We ran r2SCAN+rVV10 on SiTe2Se2 [P1, #1] and found that its formation energy per atom is -0.29 eV per atom. When CuRhTa [Cmcm, #63] is calculated with DFT-r2SCAN, the formation energy per atom is -0.38 eV per atom. We ran r2SCAN+rVV10 on Sn2Cu3O5 [P4/nmm, #129] and found that its formation energy per atom is -1.00 eV per atom. When CrGa4Ge [C2/m] is calculated with DFT-r2SCAN, the formation energy per atom is -0.01 eV per atom. We ran r2SCAN+rVV10 on Ti4CO2 [Pnma] and found that its formation energy per atom is -1.98 eV per atom. When TlRbO2 [I-42d, #122] is calculated with DFT-r2SCAN, the formation energy per atom is -1.08 eV per atom. We ran DFT-r2SCAN on Be13Fe2B4 [R-3m, #166] and found that its formation energy per atom is 0.04 eV per atom. We ran r2SCAN+rVV10 on NbRuO5 [P2_1/c, #14] and found that its formation energy per atom is -1.99 eV per atom.